Calculated properties

At the transition-state theory on rev-vdW-DF2//r2SCAN+rVV10 level, the reaction [C4H9N]H* + RuO4 → [C4H9N]ORuO2(OH)* at a full inhibitor layer of butylamine (bound by BuNH2 → C4H10N* + ½ H2; 6.1 per nm²) on clean Cu(111) (lateral cell area 1.48 nm², under 10 Pa of gas) (remark: not checked against measurements; an unconfirmed saddle; the adsorbed precursor is ionized, so this holds only at about one per cell; with estimated vibrations) shows an Arrhenius activation energy of the reaction from the adsorbed state at 250 °C of 1.22 eV and a log10 of the first-order rate constant for reaction of the adsorbed species, in s⁻¹, at 250 °C of 0.6.

According to transition-state theory on rev-vdW-DF2//r2SCAN+rVV10, the reaction [C4H9S]* + Ru(PhEt)(Et-chd) → [C4H9S]Ru(PhEt)* + Et-chd (Ru(PhEt)(Et-chd) = (1-ethyl-1,4-cyclohexadiene)(ethylbenzene)ruthenium) at a full inhibitor layer of butanethiol (bound by BuSH → C4H9S* + ½ H2; 5.6 per nm²), less one molecule per cell, on bare TiN(100) (1.78 nm² cell, gas at 10 Pa) (remark: not checked against measurements; from a constrained structure, not a true saddle; its electronic state is in doubt; the reference layer relaxed to a lower form; with estimated vibrations) has an Arrhenius activation energy of the reaction from the adsorbed state at 250 °C of 4.60 eV, a log10 of the first-order rate constant for reaction of the adsorbed species, in s⁻¹, at 250 °C of -30.4 and a log10 of the reaction probability per surface collision at 250 °C of -45.1.

At the transition-state theory on rev-vdW-DF2//r2SCAN+rVV10 level, the reaction [C6H6N]* + HfCp2Cl2 → Cl* + [C6H6N]Hf(C5H5)2Cl (HfCp2Cl2 = dichlorobis(cyclopentadienyl)hafnium) at a full inhibitor layer of aniline (bound by aniline + OH* → C6H6N* + H2O; 4.2 per nm²), less one molecule per cell, on amorphous HfO2 with 6.7 OH per nm² (1.19 nm² cell, gas at 10 Pa) (remark: not checked against measurements; from a constrained structure, not a true saddle; one patch of a glass that a learned potential made; with estimated vibrations) shows an Arrhenius activation energy of the reaction from the adsorbed state at 250 °C of 2.07 eV, a log10 of the first-order rate constant for reaction of the adsorbed species, in s⁻¹, at 250 °C of -6.5, a common logarithm of the rate coefficient for the reverse process (per second) at 250 °C of -7.4 and a log10 of the reaction probability per surface collision at 250 °C of -17.9.

At the transition-state theory on rev-vdW-DF2//r2SCAN+rVV10 level, the reaction Hf(NMe2)4 → Hf(NMe2)3* + NMe2* (Hf(NMe2)4 = tetrakis(dimethylamido)hafnium) at a full inhibitor layer of trimethoxy(propyl)silane (bound by Si(nPr)(OMe)3 → SiC5H13O2* + CH3O*; 1.3 per nm²), less one molecule per cell, on bare C54-TiSi2(001) (1.57 nm² cell, gas at 10 Pa) (remark: not checked against measurements; the slab has a lower form; with estimated vibrations) shows an Arrhenius activation energy of the reaction from the adsorbed state at 250 °C of 0.68 eV, a log10 of the first-order rate constant for reaction of the adsorbed species, in s⁻¹, at 250 °C of 6.5, a common logarithm of the rate coefficient for the reverse process (per second) at 250 °C of 7.7 and a log10(r_fwd / s⁻¹) per site at 250 °C, reverse reaction neglected of 4.1.

According to transition-state theory on r2SCAN+rVV10, the reaction O-H* + Mo(NMe2)4 → O-Mo(NMe2)3* + HNMe2 (Mo(NMe2)4 = tetrakis(dimethylamido)molybdenum) at a full inhibitor layer of acetylacetone (enol) (bound by Hacac + OH* → C5H7O2* + H2O; 3.6 per nm²), less one molecule per cell, on amorphous Al₂O₃ surface with an OH density of 7.2 nm⁻² (lateral cell area 1.11 nm², under 10 Pa of gas) (remark: not checked against measurements; one patch of a glass that a learned potential made; the slab has a lower form; with estimated vibrations) has an Arrhenius activation energy of the reaction from the adsorbed state at 250 °C of 1.77 eV, a log10 of the frequency factor for reaction of the adsorbed molecule in s⁻¹ at 250 °C of 9.4, a log10 of the first-order rate constant for reaction of the adsorbed species, in s⁻¹, at 250 °C of -7.6, a common logarithm of the rate coefficient for the reverse process (per second) at 250 °C of 9.9 and a log10 of the reaction probability per surface collision at 250 °C of -20.0.

According to transition-state theory on optB88-vdW//r2SCAN+rVV10, the reaction [C5H7O2]* + Mo(PhEt)2 → [C5H7O2]Mo(PhEt)* + PhEt (Mo(PhEt)2 = bis(ethylbenzene)molybdenum) at a full inhibitor layer of acetylacetone (enol) (bound by Hacac + NH2* → C5H7O2* + NH3; 3.4 per nm²), less one molecule per cell, on amorphous Si₃N₄ film surface with NH₂ and NH site densities of 4.3 and 4.3 nm⁻², respectively (lateral cell area 1.16 nm², under 10 Pa of gas) (remark: not checked against measurements; crowded by its periodic images; from a constrained structure, not a true saddle; its edge-sharing tetrahedra may be unusually reactive; one patch of a glass that a learned potential made; the slab has a lower form; the top may be a constrained point on the way into the layer; with estimated vibrations) has an Arrhenius activation energy of the reaction from the adsorbed state at 250 °C of 1.37 eV and a log10 of the first-order rate constant for reaction of the adsorbed species, in s⁻¹, at 250 °C of -1.7.

At the transition-state theory on rev-vdW-DF2//r2SCAN+rVV10 level, the reaction MoCl5 → MoCl4* + Cl* at a full inhibitor layer of trimethoxy(propyl)silane (bound by Si(nPr)(OMe)3 → SiC6H15O3* + ½ H2; 1.8 per nm²), less one molecule per cell, on clean Pt(111) (lateral cell area 1.67 nm², under 10 Pa of gas) (remark: not checked against measurements; its electronic state is in doubt; with estimated vibrations) shows an Arrhenius activation energy of the reaction from the adsorbed state at 400 °C of 0.28 eV, a log10 of the first-order rate constant for reaction of the adsorbed species, in s⁻¹, at 400 °C of 11.1, a common logarithm of the rate coefficient for the reverse process (per second) at 400 °C of 10.8 and a log10(r_fwd / s⁻¹) per site at 400 °C, reverse reaction neglected of 4.1.

At the transition-state theory on r2SCAN+rVV10 level, the reaction Mo(MeCp)(CO)2(NO) → O* + C8H7MoNO2* (Mo(MeCp)(CO)2(NO) = dicarbonyl(methylcyclopentadienyl)(nitrosyl)molybdenum) on bare Mo(110) (1.12 nm² cell, gas at 10 Pa) (remark: this method missed its lab check on sticking probabilities; the adsorbed molecule has a nearly broken bond) shows an Arrhenius activation energy of the reaction from the adsorbed state at 250 °C of 0.03 eV, a log10 of the frequency factor for reaction of the adsorbed molecule in s⁻¹ at 250 °C of 13.2 and a log10 of the first-order rate constant for reaction of the adsorbed species, in s⁻¹, at 250 °C of 12.9.

At the transition-state theory on optB88-vdW//r2SCAN+rVV10 level, the reaction Ru(EtCp)2 → C14H17Ru* + H* (by C-H scission; Ru(EtCp)2 = bis(ethylcyclopentadienyl)ruthenium) at a full inhibitor layer of 1,3-dimethylimidazol-2-ylidene (bound by IMe → C5H7N2* + ½ H2; 3.8 per nm²), less one molecule per cell, on clean Ru(0001) (lateral cell area 1.57 nm², under 10 Pa of gas) (remark: not checked against measurements; with estimated vibrations) shows an Arrhenius activation energy of the reaction from the adsorbed state at 250 °C of 1.01 eV, a log10 of the first-order rate constant for reaction of the adsorbed species, in s⁻¹, at 250 °C of 3.1, a common logarithm of the rate coefficient for the reverse process (per second) at 250 °C of 8.1 and a log10 of the reaction probability per surface collision at 250 °C of -4.7.

According to transition-state theory on optB88-vdW//r2SCAN+rVV10, the reaction C6H11O* + H2 → C6H12O + H* at a full inhibitor layer of 3-hexyne (bound by hexyne + H* → C6H11*; 2.7 per nm²) on amorphous TiO2 with 4.1 OH per nm² (1.46 nm² cell, gas at 10 Pa) (remark: r2SCAN+rVV10 missed its lab check on layers' densities and losses; one patch of a glass that a learned potential made) has an Arrhenius activation energy of the reaction from the adsorbed state at 250 °C of 1.61 eV, a log10 of the first-order rate constant for reaction of the adsorbed species, in s⁻¹, at 250 °C of -5.4, a common logarithm of the rate coefficient for the reverse process (per second) at 250 °C of 11.5, an Arrhenius activation energy for product desorption into the gas phase at 250 °C of 0.99 eV, a common logarithm of k_des in s⁻¹ for the volatile product at 250 °C of 8.6 and a log10 of the reaction probability per surface collision at 250 °C of -21.0.

According to transition-state theory on rev-vdW-DF2//r2SCAN+rVV10, the reaction SiHCl3 → SiCl3* + H* on dehydrated a-SiO₂ (1.4 free OH nm⁻², strained and exposed Si) (lateral cell area 1.45 nm², under 10 Pa of gas) (remark: this method missed its lab check on sticking probabilities; one patch of a glass that a learned potential made; the slab has a lower form) has an Arrhenius activation energy of the reaction from the adsorbed state at 250 °C of 0.68 eV, a log10 of the first-order rate constant for reaction of the adsorbed species, in s⁻¹, at 250 °C of 5.1, a common logarithm of the rate coefficient for the reverse process (per second) at 250 °C of -2.9 and a log10(r_fwd / s⁻¹) per site at 250 °C, reverse reaction neglected of -2.8.

At the transition-state theory on optB88-vdW//r2SCAN+rVV10 level, the reaction Ge2H6 → GeH2(GeH3)* + H* (opening one of the surface's Si-Ge bonds) on (2×1)-reconstructed Si₀.₅Ge₀.₅(100) with each dimer atom capped by one H (lateral cell area 1.22 nm², under 10 Pa of gas) (remark: r2SCAN+rVV10 missed its lab check on sticking probabilities; one random arrangement of the alloy; with estimated vibrations) shows an Arrhenius activation energy of the reaction from the adsorbed state at 250 °C of 1.80 eV, a log10 of the first-order rate constant for reaction of the adsorbed species, in s⁻¹, at 250 °C of -4.5, a common logarithm of the rate coefficient for the reverse process (per second) at 250 °C of -6.5 and a log10 of the reaction probability per surface collision at 250 °C of -16.9.

According to transition-state theory on HSE06-D3(BJ)//r2SCAN+rVV10, the reaction N-H* + SiMe2(NMe2)2 → N-SiMe2(NMe2)* + HNMe2 (SiMe2(NMe2)2 = bis(dimethylamino)dimethylsilane) on AlN(0001), with NH2 on three in four of the top Al atoms and NH3 on the rest (1.00 nm² cell, gas at 10 Pa) (remark: r2SCAN+rVV10 missed its lab check on sticking probabilities; the polar slab has an unscreened field) has an Arrhenius activation energy of the reaction from the adsorbed state at 250 °C of 2.61 eV, a log10 of the first-order rate constant for reaction of the adsorbed species, in s⁻¹, at 250 °C of -16.3 and a log10 of the reaction probability per surface collision at 250 °C of -29.2.

According to transition-state theory on r2SCAN+rVV10, the reaction CoCp2 → C10H9Co* + H* (by C-H scission; CoCp2 = bis(cyclopentadienyl)cobalt) at a full inhibitor layer of (dimethylamino)trimethylsilane (bound by SiMe3(NMe2) → SiC5H14N* + ½ H2; 2.0 per nm²) on bare Co(0001) (1.47 nm² cell, gas at 10 Pa) (remark: not checked against measurements; the inhibitors move aside, over an unknown barrier; with estimated vibrations) has an Arrhenius activation energy of the reaction from the adsorbed state at 250 °C of 0.54 eV, a log10 of the frequency factor for reaction of the adsorbed molecule in s⁻¹ at 250 °C of 11.2, a log10 of the first-order rate constant for reaction of the adsorbed species, in s⁻¹, at 250 °C of 6.0 and a log10 of the reaction probability per surface collision at 250 °C of -4.7.

According to transition-state theory on optB88-vdW//r2SCAN+rVV10, the reaction Cl* + SiHCl3 → H* + SiCl4 on Cl/Si(100)-(2×1) at one Cl per dimer atom (lateral cell area 1.18 nm², under 10 Pa of gas) (remark: r2SCAN+rVV10 missed its lab check on sticking probabilities) has an Arrhenius activation energy of the reaction from the adsorbed state at 250 °C of 1.87 eV, a log10 of the first-order rate constant for reaction of the adsorbed species, in s⁻¹, at 250 °C of -6.6, a common logarithm of the rate coefficient for the reverse process (per second) at 250 °C of -6.1 and a log10 of the reaction probability per surface collision at 250 °C of -19.8.

According to transition-state theory on HSE06-D3(BJ)//r2SCAN+rVV10, the reaction Ru(EtCp)2 → C14H17Ru* + H* (by C-H scission, and then H2O leaves to the gas, taking the surface's OH with it; Ru(EtCp)2 = bis(ethylcyclopentadienyl)ruthenium) on Cu₂O(100) surface bearing 5.6 bridging OH groups per nm², representing the native oxide of copper (lateral cell area 1.43 nm², under 10 Pa of gas) (remark: r2SCAN+rVV10 missed its lab check on sticking probabilities) has an Arrhenius activation energy of the reaction from the adsorbed state at 250 °C of 1.56 eV, a log10 of the first-order rate constant for reaction of the adsorbed species, in s⁻¹, at 250 °C of -1.5, a common logarithm of the rate coefficient for the reverse process (per second) at 250 °C of -0.1 and a log10 of the reaction probability per surface collision at 250 °C of -8.2.

According to transition-state theory on rev-vdW-DF2//r2SCAN+rVV10, the reaction O-H* + HfCl4 → O-HfCl3* + HCl on 4H-SiC(0001) surface with one OH group bonded to each topmost Si (lateral cell area 0.98 nm², under 10 Pa of gas) (remark: this method missed its lab check on sticking probabilities; an unconfirmed saddle; on the hexagonally stacked one of this polytype's two terraces; with estimated vibrations) has an Arrhenius activation energy of the reaction from the adsorbed state at 250 °C of 0.31 eV, a log10 of the first-order rate constant for reaction of the adsorbed species, in s⁻¹, at 250 °C of 10.9, a common logarithm of the rate coefficient for the reverse process (per second) at 250 °C of 5.4 and a log10 of the reaction probability per surface collision at 250 °C of -0.1.

According to transition-state theory on r2SCAN+rVV10, the reaction IiPr → C9H15N2* + H* (by C-H scission; IiPr = 1,3-diisopropylimidazol-2-ylidene) on bare W(110) (1.13 nm² cell, gas at 10 Pa) (remark: this method missed its lab check on sticking probabilities) has an Arrhenius activation energy of the reaction from the adsorbed state at 250 °C of 0.40 eV, a log10 of the frequency factor for reaction of the adsorbed molecule in s⁻¹ at 250 °C of 12.6, a log10 of the first-order rate constant for reaction of the adsorbed species, in s⁻¹, at 250 °C of 8.8, a common logarithm of the rate coefficient for the reverse process (per second) at 250 °C of 3.8 and a log10 of the reaction probability per surface collision at 250 °C of 0.0.

According to transition-state theory on rev-vdW-DF2//r2SCAN+rVV10, the reaction C4H10O3P* + H2O → BuPO3H2 + OH* at a full inhibitor layer of butylphosphonic acid (bound by BuPO3H2 + OH* → PC4H10O3* + H2O; 4.5 per nm²) on hydroxylated m-ZrO₂(-111) with 4.5 × 10¹⁴ bridging OH/cm² (lateral cell area 1.33 nm², under 10 Pa of gas) (remark: r2SCAN+rVV10 missed its lab check on layers' densities and losses; a higher saddle may lie on the way; the reference surface relaxed to a lower form) has an Arrhenius activation energy of the reaction from the adsorbed state at 250 °C of 0.62 eV, a log10 of the first-order rate constant for reaction of the adsorbed species, in s⁻¹, at 250 °C of 6.0 and a log10 of the reaction probability per surface collision at 250 °C of -11.0.

At the transition-state theory on r2SCAN+rVV10 level, the reaction OH* + BuSH → SBu* + H2O (BuSH = butanethiol) on native oxide of Co metal (wurtzite CoO(0001) model, 5.7 bridging OH groups per nm²) (lateral cell area 1.40 nm², under 10 Pa of gas) (remark: this method missed its lab check on sticking probabilities; includes a rearrangement of the surface) shows an Arrhenius activation energy of the reaction from the adsorbed state at 250 °C of 0.10 eV, a log10 of the frequency factor for reaction of the adsorbed molecule in s⁻¹ at 250 °C of 12.5 and a log10 of the first-order rate constant for reaction of the adsorbed species, in s⁻¹, at 250 °C of 11.6.

At the transition-state theory on ωB97M-V//r2SCAN+rVV10 level, the reaction Ru(tmm)(CO)3 → Ru(tmm)(CO)2* + CO (Ru(tmm)(CO)3 = tricarbonyl(trimethylenemethane)ruthenium) at a full inhibitor layer of (dimethylamino)trimethylsilane (bound by SiMe3(NMe2) + H* → SiC3H9* + C2H7N; 3.9 per nm²) on amorphous Ta₂O₅ surface with an OH density of 4.7 nm⁻² (lateral cell area 1.27 nm², under 10 Pa of gas) (remark: not checked against measurements; from a constrained structure, not a true saddle; one patch of a glass that a learned potential made; the slab has a lower form; with estimated vibrations) shows an Arrhenius activation energy of the reaction from the adsorbed state at 250 °C of 5.69 eV, a log10 of the first-order rate constant for reaction of the adsorbed species, in s⁻¹, at 250 °C of -42.0 and a log10 of the reaction probability per surface collision at 250 °C of -54.7.